Simulation summary

[PBEsol] Heusler ZrPd2Al [Fm-3m]: electronic DOS in a window of about ±0.2 eV centered on the Fermi energy = 0.684 states/eV per atom, ⟨vF⟩ = 3.960 10⁵ m/s
[TM] CaAg2Si2 [I4/mmm, tetragonal]: electronic DOS in a window of about ±0.2 eV centered on the Fermi energy = 0.278 states/eV per atom
[r²SCAN+SOC] Ti2PtAl3 [Cmmm, orthorhombic]: electronic DOS in a window of about ±0.2 eV centered on the Fermi energy = 0.598 states/eV per atom
[r²SCAN+SOC] Zn5AgSi [P4/mmm, tetragonal]: electronic DOS in a window of about ±0.2 eV centered on the Fermi energy = 0.220 states/eV per atom